Calculated properties

Q: What does DFT (LDA) give for AlScB$_{10}$N$_{12}$ in Imm2 (remark: doubtful: it includes the strain energy of another functional's geometry)?
A: The energy relative to the composition-weighted average of AlB$_{5}$N$_{6}$ and ScB$_{5}$N$_{6}$ in their P$\bar{6}$2m forms is 16.39 meV atom⁻¹.